Simulation summary

Q: What does GGA-PBEsol give for HfTiAg2 (P4mm)?
A: The ΔE<sub>f</sub> is -0.10 eV/atom.